La21Fe8C12Sb7 [Fm-3m] was studied in DFT-r2SCAN, where its theoretical density equals 6.42 g/cm3, its energy relative to the most stable decomposition products equals -66 meV/atom, its energy of cohesion equals 5.45 eV/atom and its electronic DOS g(E_F) equals 0.44 per eV per atom. TmCrGe [P-6m2, hexagonal] was studied in DFT-r2SCAN, where its theoretical density equals 8.09 g/cm3, its energy relative to the most stable decomposition products equals 145 meV/atom and its electronic DOS g(E_F) equals 0.31 per eV per atom. VPdAu [C2/c, monoclinic] was studied in DFT-r2SCAN, where its theoretical density equals 12.71 g/cm3, its energy relative to the most stable decomposition products equals -7 meV/atom, its energy of cohesion equals 4.32 eV/atom and its electronic DOS g(E_F) equals 0.33 per eV per atom. Within r2SCAN+rVV10, Bi2AlO5 [C2/c, monoclinic] is found to have a theoretical density of 7.57 g/cm3, an energy relative to the most stable decomposition products of 47 meV/atom and an energy of cohesion of 4.77 eV/atom. NiPd2O3 [C2/c, monoclinic] was studied in r2SCAN+U, where its theoretical density equals 7.48 g/cm3 and its energy relative to the most stable decomposition products equals 139 meV/atom. Within r2SCAN+rVV10, Cu2Ge2MoTe5 [P2/c, monoclinic] is found to have a theoretical density of 6.34 g/cm3, an energy relative to the most stable decomposition products of 162 meV/atom, an energy of cohesion of 3.49 eV/atom and an electronic DOS g(E_F) of 0.24 per eV per atom. La2SiN2S2 [P2_1/c, monoclinic] was studied in r2SCAN+rVV10, where its theoretical density equals 4.63 g/cm3, its energy relative to the most stable decomposition products equals 161 meV/atom and its energy of cohesion equals 6.04 eV/atom. Within r2SCAN+U, Cu3FeSc3RhO9 [P3m1] is found to have a theoretical density of 5.04 g/cm3 and an energy relative to the most stable decomposition products of 25 meV/atom. Within DFT-r2SCAN, SrSc2O2 [I4/mmm] is found to have a theoretical density of 3.42 g/cm3, an energy relative to the most stable decomposition products of 76 meV/atom, an energy of cohesion of 5.60 eV/atom and an electronic DOS g(E_F) of 0.43 per eV per atom. Within DFT-r2SCAN, La8Zr5Tc3O28 [R-3m, rhombohedral] is found to have a theoretical density of 6.23 g/cm3, an energy relative to the most stable decomposition products of 4 meV/atom and an energy of cohesion of 6.97 eV/atom. Within r2SCAN+U, RbAgFeF6 [I-4m2] is found to have a theoretical density of 4.15 g/cm3 and an energy relative to the most stable decomposition products of 29 meV/atom. CSb3 [P-3m1, trigonal] was studied in r2SCAN+rVV10, where its theoretical density equals 6.02 g/cm3, its energy relative to the most stable decomposition products equals 18 meV/atom, its energy of cohesion equals 4.01 eV/atom and its electronic DOS g(E_F) equals 0.06 per eV per atom.